| Crystal | Symmetry | System | Functional | Remark | Quadrupole interaction constant eQV_zz/h for zirconium-91 [MHz] | Voronoi spin population of the atom [electrons] |
|---|---|---|---|---|---|---|
| monoclinic ZrO2 | P21/c | La on Zr's site next to Ti on Zr's site, charge 0, spin 1/2, about C1 symmetry, nucleus: Zr with 7 O at 2.01 to 2.35 Å, 2.16 Å from the atom with the most spin | PBEsol on HSE06 geometries | a lower, rearranged state exists | -25.1 | -0.003 |
| HfZrO₄ | Pc | La–Al complex (La_Zr–Al_Hf), polar orthorhombic phase, Hf and Zr in alternate (001) planes, charge -1, spin 1/2, about C1 symmetry, nucleus: Zr with 7 O at 2.06 to 2.28 Å, 2.14 Å from the atom with the most spin | r2SCAN on HSE06 geometries | this charge is never the stable one | 30.0 | -0.017 |